Computed values

| Crystal | Symmetry | Case | Theory | Remark | Result |
|---|---|---|---|---|---|
| wurtzite gallium nitride | P6_3mc, No. 186 | pair made of manganese substituting for gallium and oxygen substituting for nitrogen, charge 0, spin 5/2, about Cs symmetry, nucleus: Ga with 4 N at 1.92 to 1.96 Å, 3.17 Å from the atom with the most spin, mean of 2 alike | PBEsol on HSE06 geometries | - | nuclear quadrupole coupling constant (NQCC) of gallium-69 -8.40 MHz; site spin magnetisation (Voronoi-cell integration) 0.011 electrons |
| β-gallium oxide | - | carbon interstitial, charge +1, spin 1/2, about C1 symmetry, nucleus: Ga with 6 O at 1.91 to 2.10 Å, 2.76 Å from the atom with the most spin | hybrid DFT (HSE06) | this charge is never the stable one | nuclear quadrupole coupling constant (NQCC) of gallium-69 14.7 MHz; EFG asymmetry parameter η 0.52; site spin magnetisation (Voronoi-cell integration) 0.008 electrons; integrated s spin density inside the atomic PAW sphere 0.004 electrons; PAW-sphere p spin population of the atom 0.002 electrons; N_d↑ − N_d↓ in the atom's PAW sphere 0.001 electrons |